Task: estimate the r2SCAN result for Ta2MnRh intermetallic (space group P4/mmm, No. 123).
Answer: mean spins with what they induce (Mn) 2.6 μB

Q: What does r²SCAN+U give for EuRu2As2 (europium ruthenium arsenide) (space group I4/mmm, No. 139)?
A: The mean spins with what they induce (Eu) is 6.99 μB.